Computed values

tetragonal Ba$_4$Ca$_{15}$Sr in P4/mmm, #123; r²SCAN; average partial charge on barium by Bader partitioning 0.63 e; average partial charge on strontium by Bader partitioning 0.89 e; average partial charge on calcium by Bader partitioning -0.23 e
KMgInCl6 in P-31c; r²SCAN+rVV10; average partial charge on potassium by Bader partitioning 0.88 e; average partial charge on magnesium by Bader partitioning 1.74 e; average partial charge on indium by Bader partitioning 1.76 e; average partial charge on chlorine by Bader partitioning -0.73 e
monoclinic AgRuSb$_6$ in C2/m, #12; r²SCAN+rVV10; average partial charge on ruthenium by Bader partitioning -0.48 e; average partial charge on silver by Bader partitioning -0.22 e; average partial charge on antimony by Bader partitioning 0.12 e
tetragonal CSc$_2$TiZn in P4/mmm, #123; r²SCAN; average partial charge on scandium by Bader partitioning 1.54 e; average partial charge on titanium by Bader partitioning 1.21 e; average partial charge on zinc by Bader partitioning -1.94 e; average partial charge on carbon by Bader partitioning -2.35 e
orthorhombic Ca$_3$Cu$_2$Sb$_3$ in Cmcm, #63; r²SCAN; average partial charge on calcium by Bader partitioning 1.39 e; average partial charge on copper by Bader partitioning -0.28 e; average partial charge on antimony by Bader partitioning -1.20 e
K2Ti3Cl9 in P-1; r²SCAN+U+rVV10; average partial charge on potassium by Bader partitioning 0.87 e; average partial charge on titanium by Bader partitioning 1.57 e; average partial charge on chlorine by Bader partitioning -0.72 e
monoclinic AgAsO$_5$Sn in C2/c, #15; r²SCAN; average partial charge on silver by Bader partitioning 0.73 e; average partial charge on tin by Bader partitioning 2.65 e; average partial charge on arsenic by Bader partitioning 2.85 e; average partial charge on oxygen by Bader partitioning -1.25 e
triclinic CuIn$_2$SSe$_3$ in P1, #1; r²SCAN+rVV10; average partial charge on copper by Bader partitioning 0.51 e; average partial charge on indium by Bader partitioning 1.14 e; average partial charge on selenium by Bader partitioning -0.65 e; average partial charge on sulfur by Bader partitioning -0.84 e
orthorhombic Ba$_3$CaSr in Cmcm, #63; r²SCAN; average partial charge on barium by Bader partitioning 0.39 e; average partial charge on strontium by Bader partitioning -0.28 e; average partial charge on calcium by Bader partitioning -0.89 e
tetragonal B$_2$GeRu$_5$Y$_2$ in P4/mbm, #127; r²SCAN; average partial charge on yttrium by Bader partitioning 1.61 e; average partial charge on ruthenium by Bader partitioning -0.48 e; average partial charge on germanium by Bader partitioning -0.04 e; average partial charge on boron by Bader partitioning -0.40 e
YHfIrO6 in P-31c; r²SCAN; average partial charge on yttrium by Bader partitioning 2.33 e; average partial charge on hafnium by Bader partitioning 2.70 e; average partial charge on iridium by Bader partitioning 2.04 e; average partial charge on oxygen by Bader partitioning -1.18 e
tetragonal BiCoIrO$_6$ in P4$_2$nm, #102; r²SCAN+U; average partial charge on bismuth by Bader partitioning 2.47 e; average partial charge on cobalt by Bader partitioning 1.51 e; average partial charge on iridium by Bader partitioning 2.16 e; average partial charge on oxygen by Bader partitioning -1.02 e
tetragonal AuSr$_4$Zn in P4/mmm, #123; r²SCAN; average partial charge on strontium by Bader partitioning 1.00 e; average partial charge on gold by Bader partitioning -1.99 e; average partial charge on zinc by Bader partitioning -2.02 e
rhombohedral Cd$_4$Se$_5$Zn in R3m, #160; r²SCAN+rVV10; average partial charge on cadmium by Bader partitioning 0.81 e; average partial charge on zinc by Bader partitioning 0.84 e; average partial charge on selenium by Bader partitioning -0.81 e
Ca2Rh3Bi4 in Fmmm; r²SCAN; average partial charge on calcium by Bader partitioning 1.42 e; average partial charge on rhodium by Bader partitioning -0.71 e; average partial charge on bismuth by Bader partitioning -0.18 e
orthorhombic C$_4$H$_4$N$_2$O$_2$ in Pbca, #61; r²SCAN+rVV10; average partial charge on carbon by Bader partitioning 0.86 e; average partial charge on hydrogen by Bader partitioning 0.38 e; average partial charge on oxygen by Bader partitioning -1.16 e; average partial charge on nitrogen by Bader partitioning -1.32 e
orthorhombic Al$_3$Nb$_{12}$Sn in Pmmm, #47; r²SCAN; average partial charge on niobium by Bader partitioning 0.13 e; average partial charge on aluminum by Bader partitioning -0.15 e; average partial charge on tin by Bader partitioning -1.06 e
rhombohedral Cd$_2$NpO$_6$Tl in R3, #146; r²SCAN; average partial charge on thallium by Bader partitioning 0.85 e; average partial charge on cadmium by Bader partitioning 1.35 e; average partial charge on neptunium by Bader partitioning 2.88 e; average partial charge on oxygen by Bader partitioning -1.07 e
Nd2CoGe2 in C2/m; r²SCAN; average partial charge on neodymium by Bader partitioning 1.33 e; average partial charge on cobalt by Bader partitioning -0.31 e; average partial charge on germanium by Bader partitioning -1.17 e
Sr3Co2O6 in C2/m; r²SCAN+U; average partial charge on strontium by Bader partitioning 1.59 e; average partial charge on cobalt by Bader partitioning 1.58 e; average partial charge on oxygen by Bader partitioning -1.32 e
monoclinic AgMg$_5$Y$_4$ in C2/m, #12; r²SCAN; average partial charge on yttrium by Bader partitioning 1.13 e; average partial charge on magnesium by Bader partitioning -0.48 e; average partial charge on silver by Bader partitioning -2.13 e
orthorhombic BaO$_{14}$Sr$_4$U$_3$ in Cmce, #64; r²SCAN; average partial charge on barium by Bader partitioning 1.61 e; average partial charge on strontium by Bader partitioning 1.64 e; average partial charge on uranium by Bader partitioning 2.97 e; average partial charge on oxygen by Bader partitioning -1.22 e
trigonal Li$_2$N$_2$Np in P$\bar{3}$m1, #164; r²SCAN; average partial charge on lithium by Bader partitioning 0.85 e; average partial charge on neptunium by Bader partitioning 2.02 e; average partial charge on nitrogen by Bader partitioning -1.87 e
orthorhombic Ga$_3$Ge$_2$Sr$_3$ in Cmcm, #63; r²SCAN; average partial charge on strontium by Bader partitioning 1.35 e; average partial charge on gallium by Bader partitioning -0.56 e; average partial charge on germanium by Bader partitioning -1.17 e